DFT results

crystal & symmetry & system & functional & remark & result & experiment \\
\hline
Cu₃Pd₈ (100) & C2/m & 8.3 Å thick & HSE06 & doubtful: it includes the strain energy of another functional's geometry & surface energy 1.59 J m-2 & - \\
CoY₃ (001) & Pnma & 9.3 Å thick & r²SCAN & - & surface energy 1.18 J m-2 & - \\
Rh₃SiZr₂ & R3̄m & neutral nitrogen interstitial defect (Nᵢ), 24-atom supercell, referenced to the pure elements & GGA-PBEsol & - & defect formation enthalpy ΔH_f -0.04 eV & - \\
KIrTeSe & C2/m & - & LAK & doubtful & conduction-band effective mass 0.33 m0 & - \\
Al₄Ni₅Zr & P4/mmm & - & HISS & - & calculated E_gap 0.00 eV & - \\
Sr8AsP5 & I-4 & neutral H interstitial, 28-atom cell & HSE06 & - & near-Fermi-level density of states (DOS, window half-width ≈ 0.4 eV) 0.615 states/eV per atom & - \\
Ca₄SnZn₃ (101̄0) & R3̄m & 4.5 Å thick & HSE06 & doubtful: it includes the strain energy of another functional's geometry & surface energy 0.74 J m-2 & - \\
PuRh3 & Pm-3m & (111) surface, 6.8 Å film & SCAN+rVV10 & - & near-Fermi-level density of states (DOS, window half-width ≈ 0.2 eV) 4.314 states/eV per atom & - \\
PtSbSe & P2₁3 & - & r2SCAN+SOC & - & near-Fermi-level density of states (DOS, window half-width ≈ 0.4 eV) 0.408 states/eV per atom & - \\
Au₇Pd & Fm3̄m & platinum replacing palladium (PtPd), site fraction 1/4 & LDA & doubtful: it includes the strain energy of another functional's geometry & ΔE_sub 0.39 eV & - \\
PPdSm & P6₃/mmc & - & HSE06 & - & near-Fermi-level density of states (DOS, window half-width ≈ 0.2 eV) 0.967 states/eV per atom; spin polarisation in the vicinity of the Fermi level 90.34 %; maximum atom-resolved spin moment 5.194 Bohr magnetons & - \\
Al₃Sc₃Si₂Zn (101̄0) & P6̄2m & 17.4 Å thick & GGA-PBEsol & - & workfunction 3.43 eV & - \\
GaSi₃Ti₂ & Amm2 & - & rMS-RPBEl & - & near-Fermi-level density of states (DOS, window half-width ≈ 0.2 eV) 0.320 states/eV per atom & - \\
MoTa & Pmmm & - & HSE06 & - & calculated E_gap 0.00 eV & - \\
Ca₂CuP₂Pd & P6̄m2 & - & r²SCAN & - & a-axis lattice constant 4.035 Å; lattice parameter c 8.173 Å & - \\
SnGe4 & Cm & neutral Ge vacancy (site 8 of 8), 30-atom cell, Ge-rich & r2SCAN+rVV10 & doubtful: it includes the strain energy of another functional's geometry & defect formation enthalpy ΔH_f 2.12 eV & - \\
orthorhombic CaZrO3 & Pnma & Ta substituting for Ca, 1 in 8 & r²SCAN & - & total magnetic moment per cell 1 Bohr magnetons; maximum atom-resolved spin moment 0.363 Bohr magnetons & - \\
Al₄CuIr₃La₂ & C222 & gallium replacing aluminum (GaAl) (site 2 of 3), site fraction 1/12 & optB88-vdW & doubtful: it includes the strain energy of another functional's geometry & ΔE_sub 0.56 eV & - \\
BaIrTa & P4/nmm & - & r²SCAN & - & near-Fermi-level density of states (DOS, window half-width ≈ 0.4 eV) 0.865 states/eV per atom & - \\
GaInO₄Zn & R3m & rhenium replacing zinc (ReZn), site fraction 1/4 & r²SCAN & - & ΔE_sub 5.29 eV & - \\
CuPdSn & I4/mmm & neutral copper on the tin site (CuSn), 30-atom supercell & HSE12s & - & near-Fermi-level density of states (DOS, window half-width ≈ 0.4 eV) 0.311 states/eV per atom & - \\
Co₂Cu₃Ni (112̄0) & P3m1 & 7.4 Å thick & GGA-PBEsol & - & near-Fermi-level density of states (DOS, window half-width ≈ 0.2 eV) 1.000 states/eV per atom; spin polarisation in the vicinity of the Fermi level -65.08 %; maximum atom-resolved spin moment 1.899 Bohr magnetons & - \\
CKNO (112̄0) & R3m & 12.5 Å thick & HSE06 & - & calculated direct band gap 5.550 eV & - \\
AlAsInP & Pmn2₁ & - & r²SCAN & - & calculated direct band gap 1.764 eV & - \\
GeSnTe₂ & Pmc2₁ & two-dimensional crystal, 1L & HSE06 & doubtful & IP 4.25 eV & - \\
Cr₂Pd₉Sb & P4/mmm & neutral carbon interstitial defect (Cᵢ), 24-atom supercell, referenced to the pure elements & revTPSS & doubtful: it includes the strain energy of another functional's geometry & defect formation enthalpy ΔH_f 1.41 eV & - \\
As₂GaNi₇ & I4/mmm & phosphorus replacing arsenic (PAs), site fraction 1/10 & r²SCAN & - & near-Fermi-level density of states (DOS, window half-width ≈ 0.4 eV) 0.550 states/eV per atom & - \\
LaN₂OTa (010) & P2₁/m & 3.9 Å thick & TM & - & calculated E_gap 2.52 eV & bulk LaN2OTa (perovskite): optical gap = 2.0 eV (powder, from absorption onset wavelength, diffuse reflectance) \\
CoFeSi & P6̄2m & neutral iron on the cobalt site (FeCo), 27-atom supercell & MS-PBEl & - & near-Fermi-level density of states (DOS, window half-width ≈ 0.4 eV) 0.478 states/eV per atom; spin polarisation in the vicinity of the Fermi level -47.05 %; total magnetic moment per cell 27.95 Bohr magnetons; maximum atom-resolved spin moment 2.458 Bohr magnetons & - \\
TiW₂ (101) & I4/mmm & 11.9 Å thick & LDA & - & near-Fermi-level density of states (DOS, window half-width ≈ 0.2 eV) 0.921 states/eV per atom & - \\
Mn8Ga3Ge & Amm2 & - & SevenNet-l3i5 (machine-learned potential) & - & B_0 166 GPa & - \\
In3Se2S2 & R3m & neutral In interstitial, 28-atom cell, from the pure elements & r²SCAN & - & defect formation enthalpy ΔH_f -0.21 eV & - \\